Computed values

| Crystal | Space group | Method | Result |
|---|---|---|---|
| URh₂Ge₂ | I4/mmm, #139 | r²SCAN | absolute value of the spin moment μS at the U site (SOC included) 2.30 Bohr magnetons |
| 6H-perovskite Ba₃NiIr₂O₉ | - | r²SCAN+U | absolute value of the spin moment μS at the Ni site (SOC included) 1.74 Bohr magnetons; absolute value of the spin moment μS at the Ir site (SOC included) 0.76 Bohr magnetons; absolute value of the spin moment μS at the O site (SOC included) 0.17 Bohr magnetons; total spin moment (SOC included) 5.67 μB per formula unit |
| K₂HgNpS₄ | P2/m, #10 | r²SCAN+rVV10 | absolute value of the spin moment μS at the Np site (SOC included) 2.80 Bohr magnetons; total spin moment (SOC included) 2.87 μB per formula unit |
| Fr2NaCmBr6 | Fm-3m | r²SCAN+rVV10 | abs(ms) on Cm (SOC) 6.56 Bohr magnetons; total spin moment (SOC included) 6.84 μB per formula unit |